DFT-PBEsol gives the (001) surface of rock-salt PbSe in Fm-3m (12.2 Å film) an electron affinity of 3.61 eV. Experimentally, PbSe (Fm-3m) has an electron affinity of 4.2 eV.
DFT-r2SCAN gives the chalcopyrite CdGeP$_2$ (110) surface in I$\bar{4}$2d, no. 122 (10.1-Å-thick slab) an electron affinity of 4.49 eV. Experimentally, CdGeP2 (chalcopyrite, I-42d) has an electron affinity of 3.98 eV.
DFT-PBEsol gives the tetragonal GeO$_2$ (100) surface (8.9-Å-thick slab) an electron affinity of 6.31 eV.
DFT-PBE predicts that the (001) face of paratellurite (TeO$_2$) (5.6-Å-thick slab) has an electron affinity of 4.46 eV.
DFT-r2SCAN predicts that the monoclinic ZrO$_2$ (100) surface (5.1-Å-thick slab) has an electron affinity of 3.75 eV. Experimentally, ZrO2 (phase not stated) has an electron affinity of 2.07 eV.
DFT-PBE gives the CdHgZnSe$_3$ (11$\bar{2}$0) surface in P3m1, no. 156 (4.2-Å-thick slab) an electron affinity of 3.86 eV.
DFT-r2SCAN predicts that the rocksalt BaSe (001) surface (6.7-Å-thick slab) has an electron affinity of 1.81 eV. Experiment gives BaSe (cubic, Fm-3m) an electron affinity of 0.95 eV (298 K).
revPBE gives the (100) surface of rutile TiO2 in P42/mnm (11.5 Å film) an electron affinity of 5.45 eV. In experiments on TiO2 (rutile, P42/mnm), the electron affinity is 3.9 eV (approximate).
LAK gives a sheet of WSeS (remark: doubtful) an electron affinity of 3.44 eV.
DFT-HSE06 predicts that a sheet of As2S3 in P21/c (1 layer) has an electron affinity of 3.48 eV.
DFT-PBE gives the ordered AgGa$_{0.5}$Al$_{0.5}$O$_2$ (11$\bar{2}$0) surface in P$\bar{3}$m1, no. 164 (6.0-Å-thick slab) an electron affinity of 4.40 eV.
PBE+D3(BJ) gives a sheet of Sn4S7Se in Pm (2 layers) (remark: doubtful) an electron affinity of 5.32 eV.